Calculated properties

formula	space group	system	functional	remark	surface energy [J/m²]	observed
YTi2Co3	P4/mmm	(110) surface, 10.5 Å film	r2SCAN+rVV10	-	1.92	-
SrHOBr(11-20) surface	P63mc, #186	film thickness 4.1 Å	r²SCAN	-	0.43	-
Rh2PdSn(100) surface	I4/mmm, #139	film thickness 4.1 Å	PET-OMAD-S (machine-learned potential)	-	1.79	-
GaAl4AsSb4(010) surface	Imm2, #44	film thickness 10.7 Å	r²SCAN	-	0.68	-
Pt4AuCu	P4/mmm	(110) surface, 5.9 Å film	PBEsol	-	2.05	-
ZnAlPS	R3m	(11-20) surface, 5.7 Å film	LDA	doubtful: it includes the strain energy of another functional's geometry	0.90	-
ZrFe4Si2(001) surface	P42/mnm, #136	film thickness 3.7 Å	PET-OMat-S (machine-learned potential)	-	2.29	-
2H-YCuO2(11-20) surface	P63/mmc, #194	film thickness 8.8 Å	HSE06	-	1.05	-
Ir3Co	R-3m	(11-20) surface, 6.7 Å film	PBEsol+SOC	-	3.14	-
ordered Mg1.5Zn1.5Ga(110) surface	Cmcm, #63	film thickness 7.7 Å	PBEsol	doubtful: the cell, or its vacuum, may be too small for this result	0.80	-
TiRhP(10-10) surface	P-62m, #189	film thickness 21.5 Å	MS-PBEl	doubtful: it includes the strain energy of another functional's geometry	2.34	-
MgGa2	P63/mmc	(0001) surface, 13.6 Å film	mBEEF	doubtful: it includes the strain energy of another functional's geometry	1.47	-
Pd5Ag(110) surface	P4/mmm, #123	film thickness 11.7 Å	optB88-vdW	doubtful: it includes the strain energy of another functional's geometry	1.65	-
Sc3Cu3SiGe2	P-62m	(10-10) surface, 22.2 Å film	vdW-DF3-opt2	doubtful: it includes the strain energy of another functional's geometry	1.89	-
Mn4Fe2PtNi3(110) surface	P4mm, #99	film thickness 8.1 Å	PET-OMat-S (machine-learned potential)	-	2.01	-
Li2SrSe2(11-20) surface	P-3m1, #164	film thickness 10.7 Å	LDA	doubtful: it includes the strain energy of another functional's geometry	0.66	-
V4AuSiC2(11-20) surface	P-6m2, #187	film thickness 5.8 Å	PBEsol	-	2.89	-
Co3Zn(10-10) surface	R-3m, #166	film thickness 6.5 Å	HSEsol	doubtful: it includes the strain energy of another functional's geometry	2.01	-
La2Pd6B	R-3m	(0001) surface, 10.3 Å film	HSE06	doubtful: it includes the strain energy of another functional's geometry	0.90	-
Au2Cu3(0001) surface	R-3m, #166	film thickness 7.1 Å	r2SCAN+rVV10	-	1.62	Cu0.6Au0.4 (alloy): mean surface energy = 0.93 J/m² (1123 K)
NbMo2(001) surface	I4/mmm, #139	film thickness 9.5 Å	LDA	doubtful: it includes the strain energy of another functional's geometry	4.09	-
Ti5WRu4(110) surface	P4/mmm, #123	film thickness 8.6 Å	PET-OMAD-S (machine-learned potential)	-	2.61	-
VCr2(010) surface	Cmcm, #63	film thickness 12.2 Å	PET-OMat-S (machine-learned potential)	-	2.98	-
SrCaGa2	Amm2	(110) surface, 9.1 Å film	PET-OMat-S (machine-learned potential)	-	0.53	-